Compound; Symmetry; System; Method; Remark; Result
reaction 1/2 [NiCl2]2(g) + 1/3 B2H6(g) → Ni(s) + 2/3 BCl3(g) + H2(g); -; -; ωB97M-V with measured sublimation enthalpies; this method missed its lab check; reaction enthalpy at 298 K -1.52 eV
hydroxylated (101) face of α-cristobalite SiO₂ with 4.9 OH nm⁻² present as single silanols; -; "band of the antisymmetric deformation of CH3 bonded to C (mixed with the scissor of CH2 bonded to C and N; 4 modes per cell) at the reacting site after the step O-H* + SiMe3(NEt2) → O-SiMe2(NEt2)* + CH4, A_cell = 1.6 nm²"; rev-vdW-DF2; "not checked against measurements; the product may have lower forms"; integrated IR absorption intensity per cell, polarised along the surface normal 5.4 km/mol
bare AlN(10-10); -; "C atom (in C2H5; bonded to 3 H and C) of reacted AlEt3 (split into C4H10Al (on Al and N) and C2H5 (on Al)), coverage 1.08 per nm²"; PBEsol ΔSCF on r²SCAN+rVV10 geometries; "not checked against measurements; other products may be lower"; C 1s core-level shift with respect to C bound to 3 H and one C in gas-phase triethylaluminum -0.70 eV
α-aluminium oxide; -; tantalum-for-aluminum substitution (Ta_Al), spin-polarized, total moment 1 μB at charge state -3 and 0 μB at charge state -4, not the lowest-energy structure but a metastable one at charge state -4; r2SCAN; "one charge is never the lowest (negative U); one charge would lose its carrier to a band; such energies were too low in their lab check"; "vertical optical transition energy for electron ionization at q = -4 1.01 eV; vertical luminescence energy for valence-band hole capture, initial defect charge -4 6.14 eV"
bare silicon (001) surface with a 2×1 reconstruction; -; "band of the bend of SiH bonded to C and two Si (mixed with the C-Si stretch of SiH bonded to C and two Cl; skeletal bend at C bonded to four Si; the higher in wavenumber of 2 such; one mode per cell) at the reacting site after the step SiH2Cl2(g) → SiHCl2* + H* (at the two atoms of one dimer (bare Si and bare C)), A_cell = 2.4 nm²"; PBEsol; the product may have lower forms; ω_harm 708 cm⁻¹
cleavage of SiH₂(NH₂)-SiH₃ at its Si-Si bond by HF in water, as a cluster model for silicon-rich nitride; -; 3 additional explicit water molecules, 1 M etchant, associative mechanism; DLPNO-CCSD(T)/CBS//B3LYP-D4 plus ωB97M-V/SMD solvation; "this method missed its lab check; probably overstates the barrier, as another protonated group would leave first"; "free energy of activation ΔG_act (25 °C, max. rise from reactants or any prior minimum) 93.3 kJ/mol; log10 k (Eyring, per bond, k in s⁻¹, 25 °C, 1 M etchant) -3.6"
wurtzite gallium(III) nitride; -; beryllium–calcium complex (Be_Ga–Ca_Ga), charge -1, spin 1/2, about C1 symmetry, nucleus: Ga with 4 N at 1.92 to 1.96 Å, 1.96 Å from the atom with the most spin; PBEsol on HSE06 geometries; -; atomic spin population (Voronoi partitioning) -0.003 electrons
germanium (110) surface, fully hydrogen-terminated with one H per top Ge atom, after adsorbing 1.5 H per nm²; -; A = 1.36 nm² per surface cell; r²SCAN+rVV10; "a rebuilt layer, which a real surface needn't reach; this method missed its lab check on level shifts"; "E_v of the slab's upper half relative to E_vac -4.50 eV; E_LUMO − E_vac for the upper half of the slab -3.47 eV"
monoclinic hafnium dioxide; No. 14; aluminum–lutetium complex (Al_Hf–Lu_Hf), charge -1, spin 1/2, about C1 symmetry, nucleus: Hf with 7 O at 2.03 to 2.28 Å, 3.72 Å from the atom with the most spin; DD-PBE0 on HSE06 geometries; "this charge is never the stable one; the isotropic part lacks core polarization"; "Hf-177 isotropic HFCC -3.73 MHz; axial part (A∥ − A_iso)/2 of the ¹⁷⁷Hf hyperfine tensor 1.05 MHz"
F-terminated m-ZrO₂(1̄11) (18.0 F nm⁻²); -; "ligand transfer F* + BCl3 → Cl* + BFCl2, which hands Cl to a top Zr atom (originally bonded to 5 F and 3 O; already with 1 Cl in place of as many F), A = 1.33 nm² per surface cell"; transition-state theory on rev-vdW-DF2//r²SCAN+rVV10; "r2SCAN+rVV10 missed its lab check on barriers; a lower path may exist; a surface atom is also pulled from its site; the starting surface has a lower form; the surface is metastable, as it has a lower form"; "log10 of the gas-surface reaction rate per open site in s⁻¹ at 1 Torr and 150 °C, gas phase as the initial state -5.5; log10 of the gas-surface reaction rate per open site in s⁻¹ at 1 Torr and 250 °C, gas phase as the initial state -4.3; log10 of the gas-surface reaction rate per open site in s⁻¹ at 1 Torr and 350 °C, gas phase as the initial state -3.5; log10(k/s⁻¹) from the adsorbed state at 150 °C 1.8; log10(k/s⁻¹) from the adsorbed state at 250 °C 3.6; log10(k/s⁻¹) from the adsorbed state at 350 °C 4.8"
amorphous SiBCN containing 8 atomic percent hydrogen (modeled as Si₂₈B₂₄N₅₄C₈H₁₀); -; one NO molecule, most favorable site in one cell, center to nearest glass atom 2.65 Å before insertion, shortest contact after insertion 2.35 Å for O–H; r²SCAN+rVV10; "not checked against measurements; the glass is a bond-switching model; the search can miss sites where the gas takes an electron or reacts; for the intact gas, which may also react with the glass"; "incorporation energy relative to the isolated gas species (negative if bound) -0.44 eV; ΔZPE of dissolution 0.03 eV"
a free-standing (001) film of 8 cation layers cut from tetragonal (P42/nmc) Hf0.5Zr0.5O2; -; indexed on a 3.6 × 3.6 × 5.2 Å cell, Hf and Zr in alternate planes, with 2 H2O taken up on each face per 26 Å² cell; HSE06 on r²SCAN+rVV10 geometries; "not checked against measurements; it may have no barrier to the lower form; sensitive to the arrangement of H; only metastable; the k-mesh can miss a band edge"; "ionisation energy I measured to the upper of the slab's two vacuum levels 6.69 eV; depth of the valence band maximum below the lower of the two surface vacuum levels 5.83 eV; χ (face with higher E_vac) 1.46 eV; E_EA on the low-vacuum-level side of the slab 0.60 eV; computed VBM–CBM gap (counting any surface states) 5.2 eV"
short-circuited Au/KNbO₃/Au heterostructure (tetragonal P4mm film, all layers (001)-oriented); -; 16 cation planes, NbO₂/KO terminated (bottom/top), fcc Au electrodes strained to the film, abrupt monodomain model, P pointing toward the top interface, planes counted from the interface P points away from; r²SCAN+rVV10; not checked against measurements; "average Bader charge of the cations in cation plane 13 2.84 e; average Bader charge of the cations in cation plane 14 0.84 e; average Bader charge of the cations in cation plane 15 2.82 e; average Bader charge of the cations in cation plane 16 0.83 e"
ZrSSe/HfSe₂ heterobilayer (top/bottom) in AbC/CaB stacking, upper layer S-Zr-Se bottom to top; -; stacking written from the bottom layer up, anion sites capitalized, lattice mismatch fully accommodated by strain; rev-vdW-DF2; not checked against measurements; dipole potential step (upper vacuum relative to lower vacuum) -97.1 mV
surface-fluorinated rutile TiO₂(110) with F coverages of 5.2 nm⁻² (terminal) and 5.2 nm⁻² (bridging); -; etch step *TiF + HCl(g) → *TiF-Cl + H (on 1 O) (HCl splitting its H-Cl bond), A = 1.15 nm² per surface cell; HSE06-D3(BJ)//r²SCAN+rVV10; "not checked against measurements; sensitive to the slab's thickness; the surface is metastable, as it has a lower form"; "intrinsic barrier from the adsorbed state 1.74 eV; energy of the transition state relative to the isolated reactants 1.49 eV; activation barrier in the reverse direction 0.27 eV; overall energy barrier (largest energy rise from any state to any later state) 1.74 eV"
Si_2O≡Si• dangling bond with added NH₂, near the HfO₂/Si(001) interface; -; 0.6 Å into the silicon from its lower (001) interface with HfO₂ (interface 2); r2SCAN; "one site in one model; the site was built around H, so may be tight; a lower structure may be missing; the passivant also bonds to other atoms; its depth differs with its charge; not checked against measurements"; "binding energy of NH₂ at the defect relative to a free NH₂ radical (positive if bound), same charge 0 before and after 4.27 eV; ΔE_b (positive if bound) relative to a free NH₂ radical for E_F = E_VBM(Si) 4.27 eV; binding energy relative to an isolated NH₂ radical (positive if bound), E_F at the middle of the Si gap 4.27 eV; binding energy relative to an isolated NH₂ radical (positive if bound), E_F at the Si conduction-band minimum 4.26 eV"